Calculated properties

Task: estimate the r2SCAN+rVV10 result for MoCl5 adsorbed on a full inhibitor layer of acetic acid (bound by AcOH + OH* → C2H3O2* + H2O; 0.7 per nm²) on methylated amorphous SiO2 (a model of SiOCH), with 2.8 Si-CH3 and 1.4 OH per nm² (1.45 nm² cell) (remark: one patch of a glass that a learned potential made; the slab may have a lower form).
Answer: minimum Cl(molecule)–O(surface) distance 3.00 Å, elevation of the precursor's Mo above the highest non-hydrogen atom of the undisturbed layer 1.1 Å and sum of the Bader net atomic charges over the adsorbed molecule -0.01 e